At the HISS+SOC level, AsTe (Fm-3m, #225) (uniaxial strain ε = -0.5% along [001]) shows a D(E) averaged from about 0.2 eV below to about 0.2 eV above E_F of 0.444 states/eV per atom, an average band velocity magnitude at E_F of 16.48 10⁵ m/s, an E(ε) − E(0) of 0.269 meV per atom and a σ_uniaxial (tensile > 0) of -0.715 GPa.
At the DFT-HSE06 level, HfNbSe2Te2 (C2/m, #12) shows a D(E) averaged from about 0.2 eV below to about 0.2 eV above E_F of 0.335 states/eV per atom.
At the WC level, Pd2MnGa (Fm-3m) (on the lattice of Co2MnGa) shows a D(E) averaged from about 0.2 eV below to about 0.2 eV above E_F of 0.497 states/eV per atom, an average band velocity magnitude at E_F of 5.204 10⁵ m/s, a spin polarization near the Fermi level of -29.57 % and a largest atomic spin magnetic moment of 3.264 μB.
At the BEEF-vdW level, Sc3GaO (Pmmm, #47) shows a D(E) averaged from about 0.2 eV below to about 0.2 eV above E_F of 0.561 states/eV per atom.